compound & case & functional & remark & initial-state O 1s binding-energy shift (relative to its element's mean in the defect-free film) [eV] & initial-state O 1s binding-energy shift (relative to the same atom without the defect) [eV] \\
\hline
glassy InGaZnO$_{4}$ & O atom (bonded to 2 Ga and 1 Zn; to 1 In, 2 Ga and 2 Zn without the defect; 2.43 Å from the defect) at an O vacancy (charge 0; the missing O was bonded to 1 In and 3 Ga; nearest metals Ga at 1.8 Å, Ga at 2.3 Å, Ga at 2.3 Å, In at 2.4 Å and Ga at 3.6 Å) & r2SCAN meta-GGA & not checked against measurements; a learned potential made the glass; it may ionize in a larger cell; with the core hole its sign may differ & 0.19 & 0.28 \\